Computed values

Sc2AlN3 [P-3m1]; r2SCAN meta-GGA; average electron effective mass 0.33 m₀
Al₃As₂Sb [No. 8], ε_biax = +2% in the (001) plane; DFT (PBEsol); average electron effective mass 0.36 m₀
Cd3ZnTe4 [Cm], +1.5% biaxial strain in the (001) plane; GLLB-SC; average electron effective mass 0.08 m₀
Mg₆S₄SeTe [No. 156]; PBEsol+D3(BJ); average electron effective mass 0.23 m₀
Si₂GeN₄ [No. 11], -1% uniaxial strain parallel to [010]; DFT (PBEsol); average electron effective mass 0.43 m₀
K₅LiSe₃ [No. 189]; PBE+D3; average electron effective mass 0.29 m₀
Mg₂PI [No. 160]; LDA (VWN); average electron effective mass 0.17 m₀
BaFe₂TiO₆ [No. 146], -1% uniaxial strain parallel to [0001]; DFT (PBEsol) (remark: doubtful); average electron effective mass 5.17 m₀